DFT results

At the HSE06 on r2SCAN+rVV10 geometries level, zinc blende Al0.67Sc0.33N with As on 8.33% of the anion sites (stress-free, one quasi-random Al32Sc16N44As4 cell) (remark: not checked against measurements) shows a valence band offset relative to the wurtzite phase (anion-aligned) of 0.25 eV and a CBO with respect to the wurtzite phase (anion-aligned, positive if higher than in wurtzite) of -0.29 eV.

At the HSE06 on r2SCAN+rVV10 geometries level, Ca/Si co-doped zinc-blende Al0.75Sc0.25N (4.17% Ca and 4.17% Si, as fractions of cation sites) (stress-free, one quasi-random Al32Sc12Si2Ca2N48 cell) (remark: not checked against measurements) shows a valence band offset relative to the wurtzite phase (anion-aligned) of 0.10 eV and a CBO with respect to the wurtzite phase (anion-aligned, positive if higher than in wurtzite) of -0.53 eV.

At the HSE06 on r2SCAN+rVV10 geometries level, B3-type ZnS with Mg at 8.33% cation-site occupancy (stress-free, one quasi-random Zn44Mg4S48 cell) (remark: not checked against measurements) shows a valence band offset relative to the wurtzite phase (anion-aligned) of -0.01 eV and a CBO with respect to the wurtzite phase (anion-aligned, positive if higher than in wurtzite) of -0.08 eV.

According to HSE06 on r2SCAN+rVV10 geometries, Zn/Ge co-doped zinc-blende GaN (4.17% Zn and 4.17% Ge, as fractions of cation sites) (stress-free, one quasi-random Ga44Zn2Ge2N48 cell) (remark: not checked against measurements) has a valence band offset relative to the wurtzite phase (anion-aligned) of 0.36 eV and a CBO with respect to the wurtzite phase (anion-aligned, positive if higher than in wurtzite) of -0.20 eV.

According to HSE06 on r2SCAN+rVV10 geometries, cubic (B1) Al0.67Sc0.33N with 4.17% cation-site Zn and 4.17% anion-site O substitution (stress-free, one quasi-random Al30Sc16Zn2N46O2 cell) (remark: not checked against measurements) has a valence band offset relative to the wurtzite phase (anion-aligned) of 0.88 eV and a CBO with respect to the wurtzite phase (anion-aligned, positive if higher than in wurtzite) of -0.75 eV.

According to HSE06 on r2SCAN+rVV10 geometries, layered hexagonal (held flat) AlN with Be on 25% of the cation sites and Si on 25% of the cation sites (stress-free, one quasi-random Al24Be12Si12N48 cell) (remark: not checked against measurements) has a valence band offset relative to the wurtzite phase (anion-aligned) of 1.30 eV and a CBO with respect to the wurtzite phase (anion-aligned, positive if higher than in wurtzite) of -0.51 eV.

At the HSE06 on r2SCAN+rVV10 geometries level, cation-deficient rocksalt ZnO with 4.17% Zr and 4.17% compensating vacancies on the cation sublattice (stress-free, one quasi-random Zn44Zr2O48 cell) (remark: not checked against measurements) shows a valence band offset relative to the wurtzite phase (anion-aligned) of -0.22 eV and a CBO with respect to the wurtzite phase (anion-aligned, positive if higher than in wurtzite) of 0.33 eV.

According to HSE06 on r2SCAN+rVV10 geometries, rock salt GaN with Li on 8.33% of the cation sites and Zr on 16.7% of the cation sites (stress-free, one quasi-random Ga36Zr8Li4N48 cell) (remark: not checked against measurements) has a valence band offset relative to the wurtzite phase (anion-aligned) of -0.53 eV and a CBO with respect to the wurtzite phase (anion-aligned, positive if higher than in wurtzite) of -0.16 eV.